Simulation summary

Q: What does SevenNet-l3i5 (machine-learned potential) give for Cu$_3$Co$_5$ (P$\bar{6}$m2) (biaxial ε$_∥$ = +2.4%, (0001) plane)?
A: The volume is 11.6 Å³/atom.

Task: estimate the MACE-MPA-0 (machine-learned potential) result for RuTiO$_4$ (P$\bar{4}$2$_1$m) (biaxial ε$_∥$ = +0.5%, (100) plane).
Answer: volume 10.8 Å³/atom

Q: What does LDA give for ordered Cd$_{0.8}$Hg$_{0.2}$Se (Imm2)?
A: The volume is 27.0 Å³/atom.

Q: What does GFN1-xTB (tight binding) give for ordered Si$_{0.5}$Sn$_{0.25}$Ge$_{0.25}$ (P31m) (biaxial ε$_∥$ = -2%, (0001) plane)?
A: The volume is 24.2 Å³/atom.

Q: What does PBE give for InAuCs$_2$Br$_6$ (Pmn2$_1$)?
A: The volume is 38.6 Å³/atom.

Q: What does PBE+D3(BJ) give for SbBiSeTe2 (R3m)?
A: The volume is 30.7 Å³/atom.

Task: estimate the r2SCAN result for Li5NCl2 (R-3m) (-1.5% uniaxial strain along [1-100]).
Answer: volume 13.4 Å³/atom

Q: What does PBEsol give for CdZn4S5 (R3m) (+0.75% uniaxial strain along [0001])?
A: The volume is 20.3 Å³/atom.